compound, case, theory, remark, intensity-weighted average harmonic wavenumber [cm-1]
α-cristobalite SiO2(101) with 4.9 single silanols per nm², "band of the bend of OH bonded to Si (mixed with the motion of the slab's own bonds; Si-O stretch of OH bonded to Si; the lower in wavenumber of 2 such; 2 modes per cell) at the reacting site before the step O-HfCl3* + O → O-HfOCl2* + Cl (earlier: HfCl4 binds at O-H and loses Cl as HCl), 1.6 nm² cell", r²SCAN+rVV10, "such values missed their lab check in r2SCAN+rVV10; less sure, as it couples to atoms that were held", 861